When the Li$_{2}$Cu$_{2}$TiS$_{4}$(001) surface in I$\bar{4}$2m (t$_{film}$ = 5.6 Å) is calculated with r2SCAN, the surface energy γ is 0.44 J/m^2.
We ran r2SCAN on the W$_{2}$Cr(001) surface in Cmcm (t$_{film}$ = 6.5 Å) and found that its surface energy γ is 3.49 J/m^2.
We ran r2SCAN on the (11-20) surface of LiYbPb in P-6m2 (9.7 Å film) and found that its surface energy γ is 0.85 J/m^2.
When the (010) surface of UFeSi in Pnma (3.8 Å film) is calculated with r2SCAN, the surface energy γ is 1.51 J/m^2.